Formula, Space group, Case, Theory, Remark, Emission FWHM at 0 K for hole capture in charge state -3 [eV]
monoclinic hafnium(IV) oxide, No. 14, "nearest-neighbor H_i–Sr_Hf pair, total spin moment of 1 μB in the -2 charge state and 0 μB in the -3 charge state", r2SCAN meta-GGA, one charge is never the lowest (negative U); the pair isn't bound at some charges; one vibration describes it poorly; the host also self-traps holes; such values missed their lab check, 0.45